Q: What does r2SCAN+U give for a neutral vacant O site (Va(O)) in Pb5HfTi4O15 [No. 8]?
A: The change in total supercell magnetisation on introducing a vacancy is 0.00 μB.

Task: estimate the r2SCAN+U result for a neutral vacant O site (Va(O)) in Li5Mn6O12 [No. 1] (O-rich).
Answer: formation energy E_f 2.92 eV